Computed values

Calculations on near-interfacial O_i defect in an a-HfO2/a-In2O3 stack (1.4 Å from interface 1 in a-In2O3, coordinated by 2 In and 1 O in the +2 charge state and by 4 In in the -2 charge state) with hybrid DFT (HSE06) (remark: one site in one model; one charge is only metastable; the glass itself may hold the carrier; not converged with the cell's size; this method missed its lab check; includes rebonding) yield a vertical level above valence band of amorphous In2O3 (charge -1 to 0) of 0.05 eV, a relaxation energy after the vertical transition (charge -1 to 0) of 2.30 eV and a mass-weighted displacement ΔQ between the charge states (0/-1) of 21.9 amu^½ Å.